DFT results

## C4H8F4O2Te (C2/c)
DFT-HSE06 results
calculated band gap: 5.29 eV

## TaAg2LaBa2O8 (P4/mmm)
DFT-r2SCAN results
visible transmittance T_vis at a film thickness of 10 nm: 90 %
width of the hyperbolic frequency range: 0.83 eV
average interband dielectric loss factor ε″ over the 800–2500 nm band: 0.36

## K3AtBr2 (P-3m1)
r2SCAN+rVV10 results
average volume per atom: 38.5 Å³/atom

## CdAu2Ce (Fm-3m)
DFT-r2SCAN results
real part of the dielectric function at 633 nm: -5.4
imaginary permittivity ε″ at 633 nm: 10